{"compound": "AlB2-type calcium disilicide", "system": "at 10 GPa", "method": "HSE06", "frequency of the lowest Γ-point optical mode (negative values denote imaginary frequencies) [cm^-1]": 57.88}
{"compound": "AlScIn₂N₄", "space_group": "#139", "system": "at 8 GPa", "method": "PBEsol", "frequency of the lowest Γ-point optical mode (negative values denote imaginary frequencies) [cm^-1]": -120.7}